Computed values

According to r2SCAN meta-GGA, an In atom (bonded to 5 O; 3.99 Å from the defect) at an O vacancy holding two H (charge +2; as one H on metal and a hydroxyl; the missing O was bonded to 2 In and 2 Zn; nearest metals Zn at 1.9 Å, Zn at 2.0 Å, In at 2.3 Å, In at 2.7 Å and Ga at 3.5 Å) in low-density a-InGaZnO4 (ρ = 5.24 g/cm³) (remark: not checked against measurements; a learned potential made the glass; without the cell's charged background, about 0.2 eV higher per unit of positive charge; with the core hole its sign may differ) has an initial-state indium 1s core-electron binding energy minus its mean value in the film without defects of 0.04 eV and a defect-induced initial-state shift in the In 1s binding energy of the same atom of 0.57 eV. According to DFT (PBEsol), P42/nmc-phase HfO2 whose cation sites are 6.25% Al and whose O sites are 1.56% vacant, the vacancies compensating the dopant (polar-phase (111) in-plane lattice, ε∥ = -1%, this phase in its lowest-energy epitaxial orientation, single quasirandom Hf30Al2O63 supercell) (remark: not checked against measurements; the tetragonal cell is distorted, and is tetragonal only on average) has a shortest pseudocubic lattice parameter of 5.041 Å, a middle pseudocubic lattice parameter of 5.044 Å and a longest edge of the pseudocubic cell of 5.174 Å. At the BEEF-vdW on rev-vdW-DF2 geometries level, an ordered monolayer of the phosphonic acid C4H11O3P (R-PO(OH)2 → RPO3* + H2, R = butyl) on clean W(110) (remark: this kind of calculation missed its lab check) shows a molecular areal density of lowest energy per molecule (candidates 3.54, 4.04 and 4.72) of 4.04 molecules/nm². According to r²SCAN+rVV10 on rescaled rev-vdW-DF2 geometries, a substitutional tin impurity on a host site 2.3 Å below the stepped (321) face of molybdenum (remark: the same calculation in rev-vdW-DF2 missed its lab check on pure metals) has a Sn-for-Mo substitution energy vs. α-Sn(s) and Mo(s) of 0.84 eV and an energy of the impurity at this site relative to the same kind of site 4.0 Å deep (negative means more stable here) of 0.23 eV. At the transition-state theory with Eckart tunneling on PBE0-D3(BJ)//ωB97X-D3(BJ) level, the homogeneous gas-phase protolytic reaction between AlH(CH3)2 and CH3OH producing AlH(CH3O)(CH3) and CH4 (remark: the same calculation in ωB97M-V missed its lab check on rates; overstated, as the saddle lies below the reactants) shows a log10 of the high-pressure-limit rate constant (cm³ molecule⁻¹ s⁻¹) at 100 °C of -11.0, a log10 of the high-pressure-limit rate constant (cm³ molecule⁻¹ s⁻¹) at 200 °C of -11.6, a log10 of the high-pressure-limit rate constant (cm³ molecule⁻¹ s⁻¹) at 300 °C of -12.0 and a log10 of the high-pressure-limit rate constant (cm³ molecule⁻¹ s⁻¹) at 400 °C of -12.3. At the transition-state theory on rev-vdW-DF2//r²SCAN+rVV10 (no better than guessing on published processes) level, the initial uptake of MoCl5 with no inhibitor on clean platinum (111) versus OH-terminated amorphous SiO2 (4.1 OH/nm²) (precursor partial pressure 10 Pa) (remark: this method missed its lab check on sticking probabilities; first steps on ideal surfaces, not a film's selectivity; one patch of a glass that a learned potential made; the slab has a lower form; this approach missed its lab check on selectivity; uptake on Pt(111) may be too high; uptake on SiO2 may be too low) shows a log10 of the uptake rate ratio of Pt(111) to SiO2 at 250 °C of 2.0 and a log10 of the uptake rate ratio of Pt(111) to SiO2 at 400 °C of 2.5. At the rev-vdW-DF2 on r²SCAN+rVV10 geometries level, one Au atom on free-standing graphene with a six-atom hole (one ring) whose 6 rim atoms each carry one F (remark: the same calculation in r2SCAN+rVV10 missed its lab check) shows a saddle-point energy for permeation relative to the free atom of 1.37 eV and a transition-state energy for passing through the sheet, relative to an adatom on the pristine sheet of 1.74 eV. According to LAK on r²SCAN geometries, an In atom (neighbours O at 2.11, 2.18, 2.18, 2.23, 2.25 and 2.35 Å; nearest metal Zn at 3.03 Å; 4.49 Å from the defect) at an O vacancy (charge +1; the missing O was bonded to 4 Zn; nearest metals Zn at 1.8 Å, Zn at 1.9 Å, Zn at 2.0 Å, Zn at 2.3 Å and Ga at 3.5 Å) in amorphous In-Ga-Zn-O (In:Ga:Zn = 1:1:4) (remark: a learned potential made the glass; this form is never the stable one in HSE06) has a s-orbital spin population in the atom's PAW sphere of 0.001 electrons, a p-orbital spin population in the atom's PAW sphere of 0.000 electrons and a net spin of d character in the atom's projector augmented-wave sphere of 0.000 electrons.